O vacancy near the interface of HfO2/SiO2 on Si(001), a-HfO2, 0.1 Å from interface 3 = 2nd SiO2/HfO2 interface, 2×Hf, 1×Si bonded
functional: TASK
remark: one site in one model; one charge is only metastable; the same calculation in HSE06 missed its lab check
thermodynamic charge-state transition energy (+1/0) from the top of the silicon valence band: -1.13 eV

niobium arsenide (I4_1md), free-standing (001) nanofilm (thickness 2.95 nm), asymmetric slab of 20 atomic layers, Nb-terminated top surface, T = 300 K, transport along the higher-conductance in-plane <100> direction, projected onto atomic spheres
functional: r²SCAN
remark: magnetic here, unlike the bulk, perhaps spuriously
relative contribution of atomic layer 7 from the top (niobium) to the ballistic conductance: 6.0 %
relative contribution of atomic layer 8 from the top (arsenic) to the ballistic conductance: 0.6 %
relative contribution of atomic layer 9 from the top (niobium) to the ballistic conductance: 3.7 %
relative contribution of atomic layer 10 from the top (arsenic) to the ballistic conductance: 0.6 %
relative contribution of atomic layer 11 from the top (niobium) to the ballistic conductance: 4.0 %
relative contribution of atomic layer 12 from the top (arsenic) to the ballistic conductance: 0.7 %

Zn2SnO4 (P4122) containing 7.7×10²⁰ cm⁻³ substitutional Sb on Zn sites (3.12% site fraction), ordered array of neutral impurities, 4 nearest-neighbor O, pure host's r2SCAN lattice, local symmetry 2, spin-orbit coupling neglected
functional: TASK on r2SCAN geometries
remark: not checked against measurements
calculated mean in-gap impurity-band position ⟨EIB⟩ − E_VBM: 1.06 eV
calculated low-energy edge of the impurity band in the forbidden gap, measured from the VB top: 0.88 eV
calculated in-gap impurity band maximum above the valence band edge: 1.11 eV
in-gap impurity band (IB) occupancy: 100 %
dopant (Sb) contribution to the in-gap defect band: 28 %
weight on the first coordination shell of Sb of the impurity band (IB) within the bandgap: 49 %

monoclinic HfO2(-111) hydroxylated to 2.3 bridged and 2.3 terminal OH groups/nm², surface Hf atom (bonded to 6 O, and to Br of the adsorbate; 1.8 Å below the adsorbate-free surface's top heavy atom) beside the adsorbed product of the step O-HfBr3* + H2O → O-HfBr2(OH)* + HBr (earlier: HfBr4 binds at O-H and loses Br as HBr), coverage = 0.76/nm2
functional: r2SCAN ΔSCF on r2SCAN+rVV10 geometries
remark: its lab check passed, but had no case like this; the product may have lower forms; less sure for a transition metal in a compound
binding energy offset of the hafnium 4f7/2 photoemission peak from the substrate's own peak: 0.12 eV
Hf 4f7/2 initial-state shift vs. the substrate line: 0.13 eV
screening component of the substrate-referenced hafnium 4f7/2 binding-energy shift: -0.01 eV

CoSi(100) slab with one Pd atom substituted at the Co site 3.0 Å below its Co/Si-terminated surface
functional: rev-vdW-DF2
remark: this method missed its lab check on pure metals; the clean slab may be magnetic
Pd-on-Co substitutional formation energy E_form with chemical potentials from the elemental solids (Co ferromagnetic): 0.59 eV

polar Pca2₁ phase of Hf0.5Zr0.5O2 with 3.12 cat.% Ba and compensating vacancies on 1.56% of O sites, Zr16Hf15BaO63 SQS (one configuration), (111) film strained biaxially by +1%, collective polarization reversal with role reversal of polar and spacer layers
functional: r2SCAN+rVV10
mean displacement of the anion sublattice relative to the cation sublattice: 0.525 Å
path-averaged Z* per anion: -1.95 e

F-covered AlN(0001) (3 F per 4 topmost Al), surface F atom (bonded to Al, and to Ga of the adsorbate; 0.1 Å below the adsorbate-free surface's top heavy atom) beside intact adsorbed GaMe3, coverage = 1.00/nm2
functional: r2SCAN on r2SCAN+rVV10 geometries
remark: the slab has an unscreened polarization field; at best metastable, as a reacted form is lower; a bond of the surface opens
ground-state partial charge on F from Bader analysis: -0.83 e
Bader charge on core-ionised F, counting the hole's positive charge: -0.05 e

wurtzite GaN (P63mc), Ca on Ga's site next to Cd on Ga's site, net spin 0 μB at charge 0 and 1 μB at charge -1
functional: r²SCAN
remark: the spin is unsure; may be a broken-symmetry spin state; depends on the cell's size; this method missed its lab check
(-1/0) CTL above the VBM: 0.15 eV
(-1/0) CTL below the CBM: 2.21 eV

magnesium oxide (Fm-3m), pair made of nitrogen incorporated on the oxygen sublattice and fluorine incorporated on the oxygen sublattice, charge +1, spin 1/2, about C2 symmetry, nucleus: O with 6 Mg at 2.09 to 2.11 Å, 3.02 Å from the atom with the most spin, mean of 2 alike
functional: HSE
¹⁷O principal hyperfine coupling constant (smallest in magnitude): 0.77 MHz
¹⁷O HFC principal value Aii (second largest in magnitude): 0.78 MHz
largest-magnitude principal value of the ¹⁷O hyperfine tensor: -3.71 MHz
core-polarization contribution to the ¹⁷O isotropic hyperfine coupling constant: 0.98 MHz

zinc-blende GaAs (F-43m), O on As's site next to S on As's site, charge +1, spin 1/2, about Cs symmetry, nucleus: As with 4 Ga at 2.44 to 2.48 Å, 2.48 Å from the atom with the most spin, mean of 2 alike
functional: PBEsol on HSE06 geometries
remark: this charge is never the stable one; the isotropic part lacks core polarization; in a test radical the isotropic part was over 25% off the all-electron value
⁷⁵As isotropic hyperfine coupling constant a_iso: 95.5 MHz
axial hyperfine interaction parameter b for ⁷⁵As (where A∥ = a + 2b): 25.4 MHz

amorphous ternary oxide containing gallium and zinc in a mole ratio of 5 to 1, O atom (bonded to 2 Ga and 1 Zn; 3.14 Å from the defect) at interstitial H (charge +1; as a hydroxyl; nearest metals Ga at 2.5 Å, Ga at 2.6 Å, Ga at 2.6 Å, Ga at 2.7 Å and Ga at 3.3 Å)
functional: r²SCAN
remark: not checked against measurements; a learned potential made the glass; includes a lasting rearrangement of the glass; without the cell's charged background, about 0.2 eV higher per unit of positive charge; with the core hole its sign may differ
ΔEB(O 1s, initial state) with respect to the pristine-film O average: -0.85 eV
ΔEB(O 1s, initial state) with respect to the same site in the defect-free cell: -0.77 eV

the reaction Ta(CH3)2(NH)Cl2* → Ta(CH3)2Cl2* + NH* on N-terminated ε-TaN(10-11)
functional: r2SCAN+rVV10//rev-vdW-DF2
remark: the same calculation in rev-vdW-DF2 missed its lab check; the barrier may be far too high, as the path may not begin at the reactant's lowest pose; only an estimate, as no saddle converged
energy barrier for the surface reaction from the adsorbed initial state: 0.77 eV

palladium silicide (P-62m), vacancy-mediated silver diffusion, Pd-site substitutional–vacancy pair, vacancy also on the Pd site
functional: PBEsol on r2SCAN geometries
remark: the same calculation in r2SCAN missed its lab check
Q at fixed vacancy concentration: 1.43 eV

amorphous In-Zn oxide (In:Zn = 1:5), O atom (bonded to 1 In and 3 Zn at 1.91 to 2.22 Å) (the higher in coupling of 2 such), defect-free, quenched sample 4
functional: r²SCAN
remark: such values missed their lab check; a learned potential made the glass
¹⁷O quadrupolar coupling constant C_Q: 3.69 MHz
asymmetry ηQ of the quadrupole coupling tensor: 0.32

single Ir adatom on monolayer MoS2 under 1.5% of biaxial tension
functional: GGA-PBEsol
remark: the same calculation in r2SCAN+rVV10 missed its lab check on barriers
ΔE_hop, easy direction: 0.993 eV

Si0.75Ge0.25(001)-2×1:H (termination intact outside the reaction site), band of the antisymmetric deformation of SiH3 bonded to Si (4 modes per cell) at the reacting site after the step Si2H6(g) → SiH3* + SiH3* (at the two atoms of one dimer (bare Si and bare Si)), cell covering 2.4 square nanometres
functional: r2SCAN+rVV10
remark: the product may have lower forms
intensity-weighted ⟨ν̃_harm⟩: 936 cm-1
harmonic wavenumber ν̃ of the deuterated analogue (D instead of H): 670 cm-1